[r²SCAN] BiAu2Pd2(100) [P4/mbm, no. 127], 10.8 Å film: surface energy = 1.0 J/m²
[r²SCAN] V8Ta3Zr [P3m1, no. 156], neutral v(V) center (site 1 of 4), 36-atom cell: density of states N(E) averaged over approximately EF ± 0.4 eV = 1.193 states/eV per atom
[r²SCAN] RuV7 [Im-3m, no. 229], neutral Ru(V) center (next to 8 V), 32-atom cell, Ru-rich: defect formation energy = -1.6 eV
[HISS] EuBrI [Pnma], neutral I interstitial, 24-atom cell: total spin magnetic moment of the cell = 55 Bohr magnetons, largest single-site spin moment (m_max) = 6.958 Bohr magnetons